Ba2Sr2SbBr5 (Immm) / r²SCAN+D3(BJ)-ATM / mean high-frequency relative permittivity 3.917 / static refractive index n(0) averaged over directions 1.979
Nb8Sn intermetallic (Fmmm) / HSE / mean atomic volume 18 Å^3/atom
Hg2SnSiAs4 (I-4), (001) in-plane biaxial strain of -1% / PET-MAD-S 1.6 (machine-learned potential) (remark: without LO-TO splitting) / top zone-centre optical mode 357 cm^-1
Mg5ZnTe6 (magnesium zinc telluride) (P-31m), +1% [0001] uniaxial strain / GGA-PBEsol / strain energy 0.640 meV per atom / uniaxial stress (tension positive) 0.810 GPa
Ba2NF (R-3m) / GGA-PBEsol / mean atomic volume 22 Å^3/atom
Sr2HfO4 (strontium hafnium oxide) (Pbam), (001) in-plane biaxial strain of +1.5% / HSE / frequency of the lowest Γ-point optical mode (negative values denote imaginary frequencies) 61.54 cm^-1
Zr2VCrGe2 (zirconium vanadium chromium germanide) (Immm) / GGA-PBEsol (remark: doubtful: the cell and its end members may not have kept one structure) / energy of mixing ΔE_mix (reference states: ZrVGe and ZrCrGe, both in space group I4/mmm) -15.54 meV per atom
ordered LaAl0.25Ga0.75 (Cm), (001) in-plane biaxial strain of -1% / r²SCAN (remark: without LO-TO splitting) / top zone-centre optical mode 279 cm^-1
Ag8Al intermetallic (I4/mmm), (110) in-plane biaxial strain of -1.5% / r²SCAN+SOC / electronic DOS in a window of about ±0.2 eV centered on the Fermi energy 0.262 states/eV per atom / strain energy 2.746 meV per atom / direction-averaged in-plane stress σip (positive for tension) -1.610 GPa
ZrNi3B (zirconium nickel boride) (Pm-3m) / GAM (remark: without LO-TO splitting) / top zone-centre optical mode 702 cm^-1
Pb2Si3C4Ge (I-4m2) / GGA-PBEsol / mean atomic volume 15 Å^3/atom
Sr2CdO3 (strontium cadmium oxide) (I4/mmm), at 4 gigapascals / r²SCAN / static relative permittivity 32